{"formula": "KNb2S4(0001) surface", "sg": "P-6m2, No. 187", "xc": "DFT (r2SCAN)", "surface energy [J/m²]": 0.3}
{"formula": "CdGe2I6(0001) surface", "sg": "P-31m, No. 162", "xc": "r2SCAN+D4", "surface energy [J/m²]": 0.1}
{"formula": "YGeBr2Cl3", "sg": "P21/m", "case": "(10-2) surface", "xc": "r2SCAN+D4", "surface energy [J/m²]": 0.1}
{"formula": "ThAl4C4(110) surface", "sg": "I4/m, No. 87", "xc": "r2SCAN+rVV10", "surface energy [J/m²]": 2.0}
{"formula": "KNO2(100) surface", "sg": "Imm2, No. 44", "xc": "r2SCAN+rVV10", "surface energy [J/m²]": 0.2}
{"formula": "LiPN2", "sg": "I-42d", "case": "(001) surface", "xc": "DFT (r2SCAN)", "remark": "may be polar", "surface energy [J/m²]": 2.6}
{"formula": "RaBaPt(331) surface", "sg": "F-43m, No. 216", "xc": "r2SCAN+rVV10", "surface energy [J/m²]": 0.5}
{"formula": "YRhTe(331) surface", "sg": "F-43m, No. 216", "xc": "r2SCAN+rVV10", "remark": "may be polar", "surface energy [J/m²]": 1.4}
{"formula": "Y2Ir2Cd(112) surface", "sg": "Immm, No. 71", "xc": "DFT (r2SCAN)", "surface energy [J/m²]": 1.2}
{"formula": "ZrPSe(001) surface", "sg": "I4/mmm, No. 139", "xc": "r2SCAN+rVV10", "surface energy [J/m²]": 0.4}
{"formula": "CaLaTeI3", "sg": "P21/m", "case": "(10-2) surface", "xc": "r2SCAN+rVV10", "surface energy [J/m²]": 0.2}
{"formula": "TlCl2", "sg": "I41/a", "case": "(114) surface", "xc": "r2SCAN+rVV10", "surface energy [J/m²]": 0.2}
{"formula": "Ba2PbB6O12(01-15) surface", "sg": "R-3, No. 148", "xc": "r2SCAN+rVV10", "surface energy [J/m²]": 0.4}
{"formula": "Cs2Pa6As9(0001) surface", "sg": "P-31m, No. 162", "xc": "DFT (PBE)", "surface energy [J/m²]": 0.2}
{"formula": "Mg3PdGe4O12", "sg": "P1", "case": "(10-1) surface", "xc": "DFT (r2SCAN)", "surface energy [J/m²]": 1.3}
{"formula": "BaTiO3(10-10) surface", "sg": "P6_3/mmc, No. 194", "case": "another cut", "xc": "r2SCAN+rVV10", "surface energy [J/m²]": 1.3}
{"formula": "ThAu2In", "sg": "Fm-3m", "case": "(331) surface", "xc": "DFT (PBE)", "surface energy [J/m²]": 1.0}
{"formula": "LiAgO2(110) surface", "sg": "I4_122, No. 98", "xc": "r2SCAN+rVV10", "surface energy [J/m²]": 1.0}
{"formula": "Dy3Ag4Ge4(110) surface", "sg": "Immm, No. 71", "xc": "DFT (r2SCAN)", "surface energy [J/m²]": 1.3}
{"formula": "cubic double perovskite Ba2MgWO6(100) surface", "xc": "DFT (r2SCAN)", "surface energy [J/m²]": 1.3}
{"formula": "Ta6CN2(11-22) surface", "sg": "P-31m, No. 162", "xc": "DFT (r2SCAN)", "surface energy [J/m²]": 3.2}
{"formula": "B2 PdBe(110) surface", "xc": "DFT (r2SCAN)", "surface energy [J/m²]": 1.8}
{"formula": "K2Si4O9", "sg": "P-3", "case": "(0001) surface", "xc": "r2SCAN+rVV10", "surface energy [J/m²]": 0.3}
{"formula": "CdI2-type MgI2", "sg": "P-3m1", "case": "(10-13) surface", "xc": "r2SCAN+rVV10", "surface energy [J/m²]": 0.2}